free-standing (101) slab of polar orthorhombic (Pca21) ZrO$_{2}$ with 8 cation layers, c as the polar axis, uptake of 3 H$_{2}$O per surface in a 37 Å² cell / r2SCAN+rVV10 (remark: this method missed its lab check; includes the effect of the field from its faces' net charge; it may have no barrier to the lower form; only metastable) / average adsorption energy E$_{ads}$ per H$_{2}$O molecule, referenced to the clean slab (negative if favourable): -1.577 eV
glassy InGaZnO$_{4}$, O atom (bonded to 3 In and 1 Zn at 1.91 to 2.27 Å), pristine, quenched model 4 / HSE06 on r2SCAN geometries (remark: such values missed their lab check; a learned potential made the glass) / C_Q(¹⁷O): 2.47 MHz
cyclo[CH$_{2}$CHCHCHCHCH]* → C$_{6}$H$_{6}$* + H* on Ir(211) / r2SCAN+rVV10//rev-vdW-DF2 (remark: not checked against measurements) / surface reaction energy ΔE, each adsorbate in its own cell: -0.59 eV
clean SrO-terminated (001) surface of tetragonal SrTiO$_{3}$, etch step *OH + *OH → *O + H2O(g) (H2O forming from OH and a neighbouring OH; once the site has reacted with 2 HF), surface unit cell of 1.21 nm² / r2SCAN+rVV10 (remark: not checked against measurements; other bonds change too; the initial surface may have a lower form) / reaction energy to separated products at the most favourable site found: 1.83 eV
reaction H$_{2}$O$_{2}$ + GeCl$_{2}$(OH)(OGeH$_{3}$) → GeCl$_{2}$(OH)(OOH) + GeH$_{3}$(OH) in aqueous solution, 1 M undissociated species in pure water, implicit solvent only / ωB97M-V/SMD//B3LYP-D4 (remark: checked against only a few measurements) / Gibbs free energy of reaction at 25 °C: 25.5 kJ/mol / electronic energy change of the reaction: 30.6 kJ/mol
fluorine-terminated silicon (100) in the 2×1 reconstruction (one F at each end of every dimer), one impact of a neutral 50 eV Ar atom, incident along the normal, on a line that passes 1.31 Å from Si 2.5 Å below the top and 0.63 Å from Si 3.9 Å below the top, slab at 0 K, at the moment of the greatest force on the projectile / r2SCAN (remark: not checked against measurements; one trajectory, not a mean) / potential energy change ΔE$_{pot}$ from the resting slab and far-off projectile: 23.48 eV
Sn at the coincidence interface of Cu(111) with C-terminated 3C-SiC(-1-1-1), one solute atom per 0.72 nm², matched at 13:9 surface cells, rotated by 13.9°, SiC strained by -1.4% and -1.4% / PBEsol (remark: the same calculation in r2SCAN missed its lab check; an idealized interface, with no sites tried inside the SiC) / change in ideal work of separation per segregant atom, Rice-Wang thermodynamic model, segregant on the Cu fracture surface (negative if embrittling): -1.18 eV
inward diffusion of Cl at the Al-terminated RuAl(100) surface, 1.4 Cl atoms/nm², from its most stable site on the surface to that up to 2.15 Å deep / rev-vdW-DF2 (remark: not checked against measurements; a lower route may have been missed; the saddle leads to a state with a displaced host atom) / E$_{a}$ (overall, without ZPE): 7.59 eV / ZPE correction to E$_{a}$: 0.02 eV / frequency factor at 300 °C: 3.5e+11 s⁻¹
Al1 N1, substitutional tin on the aluminum site, charge state -1 / PBEsol / Sn–N distance to the 3 nearest N neighbors: 2.15 Å / Sn–N stretching force constant for the 3 nearest N neighbors: 8.6 eV/Å² / separation between tin and its 4th closest neighboring nitrogen atom: 2.67 Å / bond-stretching force constant k between Sn and its 4th closest N atom: 1.0 eV/Å²
Ru(0001) with one fcc-bound H atom per top-layer Ru atom, C atom (in C4H10AlO; bonded to 3 H and Al) of reacted AlMe2(OiPr) (split into C4H10AlO (on Ru) and CH4 (with H from the slab, with no bond to the surface)), at a coverage of 0.99/nm² / r2SCAN+rVV10 (remark: other products may be lower) / carbon–hydrogen bond length: 1.09 Å / carbon–aluminum bond length: 1.95 Å / z coordinate relative to the highest non-hydrogen atom of the slab without adsorbate: 3.8 Å
gas-phase ion-pair formation e⁻ + CrO2HEt → Cr(O)HEt⁺ (rearranged) + O⁻ + e⁻ / B2GP-PLYP-D3(BJ)//ωB97X-D3(BJ) (remark: not checked against measurements; the double hybrid and the other functionals disagree; spin-contaminated) / thermodynamic threshold (T = 0 K): 12.24 eV
C (No. 227), substitutional molybdenum impurity, neutral defect with 2 unpaired electrons / PBEsol (partly with r2SCAN force constants) + T-matrix and Boltzmann transport (remark: the same calculation in r2SCAN missed its lab check; leaves out scattering by the defect's spin or reorientation; rough, as it's largely extrapolated to long waves; from a small supercell, whose images affect the defect strongly) / lattice part of the thermal conductivity at 300 K with 1 × 10²¹ defects per cm³: 113 W m-1 K-1